crystal	system	functional	remark	0/-1 trap level above the valence band edge of amorphous Si₃N₄ [eV]
substitutional Sb at a Si dangling-bond site back-bonded to three N atoms near the SiO₂/Si₃N₄ interface	a-Si₃N₄ side of interface 1, d = 2.0 Å	TASK	one site in one model; a metastable level in HSE06; the glass itself may hold the carrier; the same calculation in HSE06 missed its lab check	3.99